DFT results

YGa2Al3N6 (space group P3m1, #156) by PET-OMAD-S (machine-learned potential) → volume 11.9 Å^3/atom